RPBE predicts that an isolated Ta adatom on Co(0001) under 1.5% biaxial compressive strain (remark: not checked against measurements) has a hopping diffusion barrier in the easiest direction of 0.263 eV.
r2SCAN+rVV10 gives the band of the O-H stretch of hydrogen-bonded OH bonded to Si (one mode per cell) at the reacting site after the step O-Mo(NMe2)3* → O-MoH(NMe2)2* + MeN=CH2 (earlier: Mo(NMe2)4 binds at O-H and loses NMe2 as HNMe2) on α-cristobalite SiO2(101) with a single-silanol density of 4.9 nm⁻² (1.6 nm² cell) (remark: not checked against measurements; the product may have lower forms) an infrared intensity (per cell, field normal to the surface) of 240 km/mol.
r2SCAN ΔSCF on r2SCAN+rVV10 geometries gives an F atom (bonded to Si of the surface; F-surface Si 1.58 Å; one of 2 alike) of the adsorbed product of the step WF5* → WF4* + F* (earlier: WF6 dissociates at its bond to F) on bare (0001)-oriented β-Si3N4 surface (coverage 0.67 per nm²) (remark: its lab check passed, but had no case like this; the surface is metastable, as it has a lower form; the product may have lower forms) a core-level F 1s binding energy (from the vacuum level of the adsorbate-free surface, calibrated to one measured line) of 691.59 eV.
r2SCAN on HSE06 geometries gives the copper-tin pair (Cu_Zn–Sn_Zn) in wurtzite ZnO (P63mc) (charge +2, spin 1/2, about C1 symmetry, nucleus: O with 1 Sn at 1.95 Å, 2 Zn at 2.04 Å and 1 Cu at 2.30 Å, 2.3 Å from the atom with the most spin) (remark: in a test radical the isotropic part was over 25% off the all-electron value) an isotropic ¹⁷O hyperfine coupling a of 5.38 MHz and an axial ¹⁷O hyperfine coupling b (A∥ = a + 2b) of -0.72 MHz.
r²SCAN gives an In atom (bonded to 6 O; 3.92 Å from the defect) at an O vacancy (charge +2; the missing O was bonded to 2 In and 1 Zn; nearest metals In at 2.1 Å, Zn at 2.2 Å, In at 2.3 Å, Zn at 2.6 Å and Zn at 3.2 Å) in a-InZnO (In:Zn = 1:2) (remark: such values missed their lab check, which had only other elements; a learned potential made the glass) a quadrupole coupling C_Q of ¹¹⁵In of 202 MHz and a field-gradient asymmetry η of 0.66.
PBEsol ΔSCF on HSE06 geometries predicts that an O atom (bonded to 1 H at 0.96 Å, 1 Ga at 1.85 Å and 1 Zn at 2.10 Å; bonded to the added H; 1.9 Å into the amorphous InGa3Zn2O8 from the interface) at a Ga vacancy with added H (charge -2; 1.6 Å into the amorphous InGa3Zn2O8 from the interface) in a stack of amorphous Al2O3 film on amorphous InGa3Zn2O8 (remark: atoms' shifts narrowly missed their lab check; one small model of the interface; includes a wider rearrangement of the stack; atoms move off their sites) has a core-level O 1s binding-energy shift (relative to the mean line inside the amorphous InGa3Zn2O8 without the defect) of 1.34 eV, an initial-state part of the O 1s shift (relative to the mean line inside the amorphous InGa3Zn2O8 without the defect) of 0.48 eV and a final-state (screening) part of the O 1s shift (relative to the mean line inside the amorphous InGa3Zn2O8 without the defect) of 0.86 eV.
HISS predicts that near-interface oxygen vacancy in a-HfO2/a-Al2O3 (3.0 Å into the amorphous Al2O3 from interface 1, at a site bonded to 3 Al, Fermi level at the VBM of amorphous HfO2, against O2 molecules) (remark: one site in one model; not checked against measurements) has a formation energy (charge 0) of 6.74 eV.
rev-vdW-DF2 predicts that the surface reaction Ta(CH3)(NH2)Cl2* → Ta(CH3)Cl2* + NH2* on the N termination of ε-phase TaN(10-11) (remark: this method puts whole depositions too far uphill) has a reaction energy (each species adsorbed separately) of -0.51 eV.
PBEsol ΔSCF on r2SCAN geometries gives an added O atom (bonded to 6 Ti at 2.16 to 2.21 Å; 4.2 Å into the electrode from the electrode's outer plane) at O on N's site (4.2 Å into the electrode from the electrode's outer plane) in a stack of Al2O3 (amorphous) contacted on both sides by TiN(001) (remark: atoms' shifts narrowly missed their lab check; one small model of the interface; the stack has a lower, rebuilt form; the shift's zero is unsure by a few tenths of an eV; includes this model's interface dipole) a core-level O 1s binding-energy shift (relative to the mean line 3 to 5.5 Å from the metal in the amorphous Al2O3 without the defect) of -1.08 eV, an initial-state part of the O 1s shift (relative to the mean line 3 to 5.5 Å from the metal in the amorphous Al2O3 without the defect) of 0.77 eV and a final-state (screening) part of the O 1s shift (relative to the mean line 3 to 5.5 Å from the metal in the amorphous Al2O3 without the defect) of -1.85 eV.
rev-vdW-DF2 gives an ordered monolayer of the phosphonic acid C4H11O3P (R-PO(OH)2 → RPO3H* + ½ H2, R = butyl) on bare Ru(10-10) surface (3.49 molecules per nm², 2 per cell) (remark: this kind of calculation missed its lab check; such tilts were far too large) a mean tilt of the tails from the surface normal of 38 degrees.
harmonic transition-state theory on optB88-vdW//rev-vdW-DF2 gives the reaction Zr(C2H5)CpCl2* → Zr(C2H4)CpCl2* + H* on Al-terminated D023-ZrAl3(110) (remark: the same calculation in rev-vdW-DF2 missed its lab check on barriers; the barrier may be too low, as DFT didn't follow the whole path; the barrier may be far too high, as the path may not begin at the reactant's lowest pose) a log10 of the backward rate constant in s⁻¹ (300 °C, per site at unit coverages) of 4.9.
When GaP (F-43m) is measured, the defect level below the conduction band is 0.072 eV (for Sn, donor). DD-r2SCAN predicts that tin on the phosphorus site in zinc-blende GaP (in its lowest form at each charge) (remark: the spin is unsure; not checked against measurements) has a transition level above valence band (+1/0) of 0.23 eV, a pressure coefficient of the transition level's height above the valence band (+1/0) of -6 meV/GPa and a pressure coefficient of the transition level's depth below the conduction band (+1/0) of -12 meV/GPa.
r2SCAN+rVV10 predicts that a short-circuited RhAl(110)/ZrO2(001)/RhAl(110) capacitor with a ferroelectric Pca2_1 film (8 cation planes thick, CsCl-type RhAl strained to fit the film, abrupt single-domain model, polarization counted from cubic fluorite, polarized from bottom to top, with one O moved from the film's outermost layer into the electrode at the bottom interface, one per 80 Å², neutral cell, planes counted from the interface that the polarization points away from) (remark: not checked against measurements; the moved atom left the layer that it was put in) has an out-of-plane polar cation-anion offset in cation plane 2 of 0.32 Å, an out-of-plane polar cation-anion offset in cation plane 3 of 0.33 Å, an out-of-plane polar cation-anion offset in cation plane 4 of 0.33 Å, an out-of-plane polar cation-anion offset in cation plane 5 of 0.33 Å, an out-of-plane polar cation-anion offset in cation plane 6 of 0.34 Å and an out-of-plane polar cation-anion offset in cation plane 7 of 0.35 Å.
r2SCAN on HSE06 geometries gives chromium on the aluminum site in sapphire (Al2O3) (charge +2, spin 1/2, about C1 symmetry, nucleus: O with 1 Cr at 1.78 Å and 3 Al at 1.92 to 2.16 Å, 1.78 Å from the atom with the most spin) a quadrupole coupling eQVzz/h of ¹⁷O of -2.99 MHz and a net spin on the atom (in its Voronoi cell) of -0.006 electrons.
r2SCAN molecular dynamics gives the recoil ejection of HfF3 from the surface of a-HfO2 dosed with 15.1 HF per nm², starting from the bare surface (kick along the outward normal to the group HfF3 as a whole, which has 3 Hf-F bonds to the surface and whose Hf lies 1.54 Å below the highest atom, 1.19 nm² cell at 0 K) (remark: not checked against measurements; it probably comes clear as an ion, and the cost of making it neutral is counted; may be off, as the trajectory didn't conserve energy well; a learned potential made the glass; the threshold for a recoil of one of its atoms alone could be quite different) a threshold recoil energy (at which the Hf leaves as HfF5) of 14.3 eV.
HSE06 gives a Si vacancy near the SiO2/relaxed Si0.75Ge0.25(001) interface (1.2 Å into the Si0.75Ge0.25 from interface 1, at a site bonded to 1 Ge + 1 O + 2 Si) (remark: one site in one model; includes a wider rearrangement of the stack; its rebonding leaves an atom further out short of a bond; not converged with the cell's size; this method missed its lab check; includes rebonding) a mass-weighted displacement ΔQ between the charge states (0/-1) of 8.8 amu^½ Å.
rev-vdW-DF2 predicts that the reaction SiH2I* → SiH2* + I* on Co/Si-terminated CoSi2(110) has a Si-I distance in the transition state (breaking bond) of 2.96 Å, a magnitude of the transition state's imaginary frequency (rigid slab) of 26 cm-1, a net Bader charge on the adsorbate in the transition state of 0.01 e and a zero-point correction to the forward barrier of -0.02 eV.
PBE0-D3(BJ)/SMD//B3LYP-D4 gives the aqueous cleavage of the Al-N bond of AlCl2(H2O)-NHAl(OH)2(H2O) (a cluster model of AlN) by OH⁻ (3 further explicit waters, etchant at 1 mol/L, hydrolysis) (remark: this method missed its lab check; the metal has fewer neighbors than in many solids, so may react far more easily than its film; the metal may hold too few waters; ωB97M-V's barriers on metals are below measured ones; forms with a further bridge, which can be much lower, were left out) a Gibbs energy barrier at 25 °C (largest rise from the reactants or any minimum reached first) of 37.7 kJ/mol and a log10 of the Eyring rate per bond in s⁻¹ (25 °C, 1 mol/L of etchant) of 6.2.
B3LYP-D4/C-PCM gives intermediate, Si-N cleavage in Si(OH)3-N(CH3)SiH3 by H2O (aq), cluster model of SiCN (3 further explicit waters, in pure water, associative path; at this point: adduct) a Si-N distance (bond to the leaving group) of 1.983 Å.
RPBE//r2SCAN+rVV10 predicts that the etch reaction MnCl2(s) + 2 N2H4(g) → MnCl2(N2H4)2(g) of solid MnCl2 (R-3m) (remark: only r2SCAN+rVV10 has a lab check's verdict) has an overall reaction energy per atom removed of -0.62 eV.
optB88-vdW//rev-vdW-DF2 gives the reaction Si2H6* → SiH3SiH2* + H* on Si-terminated tetragonal MoSi2(112) precovered with 2.4 (CH3)3CN per nm² (1.65 nm² cell) (remark: the same calculation in rev-vdW-DF2 missed its lab check on clean surfaces' barriers) an activation barrier from the adsorbed reactant of 0.84 eV, a reverse activation barrier from the separately adsorbed products of 1.62 eV and an energy of the transition state relative to the gas-phase reactant of 0.38 eV.
r²SCAN gives an In atom (bonded to 4 O; to 5 O without the defect; 2.24 Å from the defect) at an O vacancy (charge 0; the missing O was bonded to 4 In; nearest metals In at 1.4 Å, In at 2.1 Å, In at 2.2 Å, In at 2.5 Å and In at 3.8 Å) in amorphous phase of In-Ga-Zn-O with 10:1:1 cation stoichiometry (remark: not checked against measurements; a learned potential made the glass; it may ionize in a larger cell; with the core hole its sign may differ) an initial-state In 1s binding-energy shift (relative to its element's mean in the defect-free film) of 0.18 eV and an initial-state In 1s binding-energy shift (relative to the same atom without the defect) of 0.20 eV.
rev-vdW-DF2//r2SCAN+rVV10 predicts that the reaction 1/2 H2(g) → H(surface) on initially unpassivated silver (111) surface with hydrogen adsorbed to an areal density of 1.2 atoms/nm² (0.86 nm² cell) (remark: r2SCAN+rVV10 missed its lab check) has a mean reaction energy (from zero up to this coverage) of 0.22 eV.
BEEF-vdW on rev-vdW-DF2 geometries predicts that an ordered monolayer of the carboxylic acid C13H26O2 (R-COOH → RCOO* + ½ H2, R = dodecyl) on bare Re(0001) surface (4.36 molecules per nm², 2 per cell) (remark: this kind of calculation missed its lab check; such changes were mostly too negative) has a change in work function on coating of -1.60 eV.